1. MnFeCo (space group I4mm), (100) surface, 4.2 Å film: r2SCAN magnetic moment 2.8 μB/atom
2. Mo2S2SeTe (space group P3m1), neutral Se-on-S antisite (site 1 of 2), under -3% of biaxial strain in the (0001) plane, 24-atom cell, from the pure elements: r²SCAN+rVV10 (remark: doubtful: it includes the strain energy of another functional's geometry) formation energy 0.6 eV
3. nickeline (NiAs) (space group P63/mmc), (10-10) surface, 15.6 Å film: r2SCAN mean distance to the nearest neighbour 2.389 Å, distance between the film's outermost nuclei 14.31 Å, shortest distance between two atoms 2.349 Å
4. CCsNS (space group Pnma, no. 62), (100) slab, thickness t = 8.2 Å: PBEsol electron affinity 1.4 eV
5. L12 Pt3Fe (space group Pm-3m), (111) surface, 8.9 Å film: PBEsol (remark: not the ground state) surface energy 1.9 J/m2
6. face-centered cubic Pd, (111) slab, thickness t = 11.2 Å: MACE-MPA-0 (machine-learned potential) surface energy 1.3 J/m2 [observed: Pd (fcc, Fm-3m): mean surface energy = 2.1 J/m²]
7. Mn<sub>3</sub>Sn<sub>2</sub>V<sub>3</sub> (space group P-6m2, no. 187): PBE density of states within about 0.4 eV of the Fermi level 0.877 states/eV per atom, spin polarisation near the Fermi level 8.73 %, largest spin moment on one atom 1.494 μB
8. WReO6 (space group P4/mmm), neutral Re vacancy, 32-atom cell: PW91 (remark: doubtful) density of states within about 0.4 eV of the Fermi level 0.441 states/eV per atom